According to HSE06 + spin-orbit coupling, holes in Tl3V5O14 (P31m) has a thermopower at 600 K for a doping level of 1e+18 cm⁻³ of 744 uV/K, a thermopower at 600 K for a doping level of 1e+19 cm⁻³ of 546 uV/K, a thermopower at 600 K for a doping level of 1e+20 cm⁻³ of 347 uV/K and a thermopower at 600 K for a doping level of 1e+21 cm⁻³ of 146 uV/K.

At the r²SCAN + spin-orbit coupling level, positive charge carriers (holes) in NaCl-type calcium monoselenide shows a thermopower at 600 K for a doping level of 1e+18 cm⁻³ of 578 uV/K, a thermopower at 600 K for a doping level of 1e+19 cm⁻³ of 381 uV/K, a thermopower at 600 K for a doping level of 1e+20 cm⁻³ of 194 uV/K and a thermopower at 600 K for a doping level of 1e+21 cm⁻³ of 69 uV/K.

According to HSE06 + spin-orbit coupling, positive charge carriers (holes) in lithium niobite (LiNbO$_{2}$) has a thermopower at 600 K for a doping level of 1e+18 cm⁻³ of 552 uV/K, a thermopower at 600 K for a doping level of 1e+19 cm⁻³ of 356 uV/K, a thermopower at 600 K for a doping level of 1e+20 cm⁻³ of 172 uV/K and a thermopower at 600 K for a doping level of 1e+21 cm⁻³ of 57 uV/K.

At the r²SCAN + spin-orbit coupling level, positive charge carriers (holes) in In$_{2}$AlAs$_{3}$ (I$\bar{4}$m2, No. 119) (remark: The undoped crystal's own electrons and holes change the coefficient by 10 μV/K or more up to 10¹⁸ per cm³ at 900 K, and the second set's often at heavier doping and lower temperature too. Those values hang on the gap, and on giving electrons and holes the same relaxation time. r2SCAN usually makes a gap too narrow. HSE06 gives these bands a gap of 1.03 eV) shows a thermopower at 600 K for a doping level of 1e+18 cm⁻³ of 554 uV/K, a thermopower at 600 K for a doping level of 1e+19 cm⁻³ of 361 uV/K, a thermopower at 600 K for a doping level of 1e+20 cm⁻³ of 193 uV/K and a thermopower at 600 K for a doping level of 1e+21 cm⁻³ of 81 uV/K.

At the r²SCAN + spin-orbit coupling level, electrons in Sr2ZnHfS5 (Cmc21) shows a thermopower at 600 K for a doping level of 1e+18 cm⁻³ of -572 uV/K, a thermopower at 600 K for a doping level of 1e+19 cm⁻³ of -375 uV/K, a thermopower at 600 K for a doping level of 1e+20 cm⁻³ of -184 uV/K and a thermopower at 600 K for a doping level of 1e+21 cm⁻³ of -39 uV/K.

According to r²SCAN + spin-orbit coupling, electrons as charge carriers in KCuZrS$_{3}$ (Cmcm, No. 63) (remark: The undoped crystal's own electrons and holes change the coefficient by 10 μV/K or more up to 10¹⁹ per cm³ at 900 K, and the second set's often at heavier doping and lower temperature too. Those values hang on the gap, and on giving electrons and holes the same relaxation time. r2SCAN usually makes a gap too narrow. HSE06 gives these bands a gap of 1.49 eV) has a thermopower at 600 K for a doping level of 1e+18 cm⁻³ of -696 uV/K, a thermopower at 600 K for a doping level of 1e+19 cm⁻³ of -504 uV/K, a thermopower at 600 K for a doping level of 1e+20 cm⁻³ of -306 uV/K and a thermopower at 600 K for a doping level of 1e+21 cm⁻³ of -109 uV/K.

According to r²SCAN + spin-orbit coupling, electrons as charge carriers in CaCu$_{2}$O$_{4}$ (Pmna, No. 53) (remark: The undoped crystal's own electrons and holes change the coefficient by 10 μV/K or more up to 10¹⁸ per cm³ at 900 K, and the second set's often at heavier doping and lower temperature too. Those values hang on the gap, and on giving electrons and holes the same relaxation time. r2SCAN usually makes a gap too narrow. HSE06 gives these bands a gap of 2.52 eV) has a thermopower at 600 K for a doping level of 1e+18 cm⁻³ of -782 uV/K, a thermopower at 600 K for a doping level of 1e+19 cm⁻³ of -584 uV/K, a thermopower at 600 K for a doping level of 1e+20 cm⁻³ of -387 uV/K and a thermopower at 600 K for a doping level of 1e+21 cm⁻³ of -195 uV/K.

At the HSE06 + spin-orbit coupling level, positive charge carriers (holes) in Sr$_{6}$Y$_{2}$Ga$_{4}$O$_{15}$ (C2, No. 5) (remark: The holes are so heavy that they may hop rather than move in bands, which the calculation assumes) shows a thermopower at 600 K for a doping level of 1e+18 cm⁻³ of 824 uV/K, a thermopower at 600 K for a doping level of 1e+19 cm⁻³ of 626 uV/K, a thermopower at 600 K for a doping level of 1e+20 cm⁻³ of 428 uV/K and a thermopower at 600 K for a doping level of 1e+21 cm⁻³ of 233 uV/K.

At the HSE06 + spin-orbit coupling level, electrons as charge carriers in Ba$_{3}$(BO$_{3}$)(PO$_{4}$) (P6$_{3}$mc, No. 186) shows a thermopower at 600 K for a doping level of 1e+18 cm⁻³ of -528 uV/K, a thermopower at 600 K for a doping level of 1e+19 cm⁻³ of -331 uV/K, a thermopower at 600 K for a doping level of 1e+20 cm⁻³ of -147 uV/K and a thermopower at 600 K for a doping level of 1e+21 cm⁻³ of -31 uV/K.

According to r²SCAN + spin-orbit coupling, positive charge carriers (holes) in PbC$_{4}$NH$_{5}$S$_{2}$ (P$\bar{1}$, No. 2) has a thermopower at 600 K for a doping level of 1e+18 cm⁻³ of 680 uV/K, a thermopower at 600 K for a doping level of 1e+19 cm⁻³ of 481 uV/K, a thermopower at 600 K for a doping level of 1e+20 cm⁻³ of 286 uV/K and a thermopower at 600 K for a doping level of 1e+21 cm⁻³ of 100 uV/K.

According to r²SCAN + spin-orbit coupling, positive charge carriers (holes) in CuAuGa$_{2}$S$_{4}$ (I$\bar{4}$, No. 82) (remark: The undoped crystal's own electrons and holes change the coefficient by 10 μV/K or more up to 10¹⁹ per cm³ at 900 K, and the second set's often at heavier doping and lower temperature too. Those values hang on the gap, and on giving electrons and holes the same relaxation time. r2SCAN usually makes a gap too narrow. HSE06 gives these bands a gap of 1.59 eV) has a thermopower at 600 K for a doping level of 1e+18 cm⁻³ of 681 uV/K, a thermopower at 600 K for a doping level of 1e+19 cm⁻³ of 486 uV/K, a thermopower at 600 K for a doping level of 1e+20 cm⁻³ of 297 uV/K and a thermopower at 600 K for a doping level of 1e+21 cm⁻³ of 142 uV/K.

At the HSE06 + spin-orbit coupling level, positive charge carriers (holes) in Y$_{2}$Ti$_{2}$O$_{7}$ (yttrium dititanate) (Cmc2$_{1}$, No. 36) (remark: The holes are so heavy that they may hop rather than move in bands, which the calculation assumes) shows a thermopower at 600 K for a doping level of 1e+18 cm⁻³ of 824 uV/K, a thermopower at 600 K for a doping level of 1e+19 cm⁻³ of 626 uV/K, a thermopower at 600 K for a doping level of 1e+20 cm⁻³ of 428 uV/K and a thermopower at 600 K for a doping level of 1e+21 cm⁻³ of 230 uV/K.

According to HSE06 + spin-orbit coupling, positive charge carriers (holes) in CuGa$_{2}$AsSe$_{2}$ (I$\bar{4}$m2, No. 119) has a thermopower at 600 K for a doping level of 1e+18 cm⁻³ of 593 uV/K, a thermopower at 600 K for a doping level of 1e+19 cm⁻³ of 397 uV/K, a thermopower at 600 K for a doping level of 1e+20 cm⁻³ of 218 uV/K and a thermopower at 600 K for a doping level of 1e+21 cm⁻³ of 89 uV/K.

According to HSE06 + spin-orbit coupling, electrons as charge carriers in HgCd$_{4}$S$_{5}$ (R3m, No. 160) has a thermopower at 600 K for a doping level of 1e+18 cm⁻³ of -344 uV/K, a thermopower at 600 K for a doping level of 1e+19 cm⁻³ of -162 uV/K and a thermopower at 600 K for a doping level of 1e+20 cm⁻³ of -47 uV/K.

At the HSE06 + spin-orbit coupling level, electrons as charge carriers in NaCl (common salt) shows a thermopower at 600 K for a doping level of 1e+18 cm⁻³ of -465 uV/K, a thermopower at 600 K for a doping level of 1e+19 cm⁻³ of -271 uV/K and a thermopower at 600 K for a doping level of 1e+20 cm⁻³ of -104 uV/K.

According to r²SCAN + spin-orbit coupling, electrons as charge carriers in Ba$_{2}$Si$_{3}$O$_{8}$ (dibarium trisilicate) (P2$_{1}$/c, No. 14) has a thermopower at 600 K for a doping level of 1e+18 cm⁻³ of -489 uV/K, a thermopower at 600 K for a doping level of 1e+19 cm⁻³ of -294 uV/K and a thermopower at 600 K for a doping level of 1e+20 cm⁻³ of -119 uV/K.